Computed values

crystal; space group; method; remark; ΔE_f [eV/atom]
Sr2ZrSnO6; I4/m; r2SCAN; -; -3.09
LiPbAs; P42/mmc; PBE; doubtful: it includes the strain energy of another functional's geometry; -0.21
CaZrPd2Pb; Cmmm; rSCAN; doubtful: it includes the strain energy of another functional's geometry; -0.62
HfMoZrWO8; P2; PBEsol; -; -2.59